First-principles data

[transition-state theory on r2SCAN+rVV10 (no better than guessing on published processes)] clean Cu(111) against amorphous Si3N4 bearing 4.3 F/nm² and 4.3 NH/nm², initial uptake of tetrakis(tert-butoxo)hafnium with no inhibitor, precursor pressure at the surface 10 Pa (remark: this method missed its lab check on sticking probabilities; first steps on ideal surfaces, not a film's selectivity; one patch of a glass that a learned potential made; the limits are for a further step that takes 1 s or no time; the slab has a lower form; this approach missed its lab check on selectivity): lower limit of log10 of the uptake rate on Cu(111) over that on fluorinated Si3N4 (350 °C) = 0.8, upper limit of log10 of the uptake rate on Cu(111) over that on fluorinated Si3N4 (350 °C) = 4.5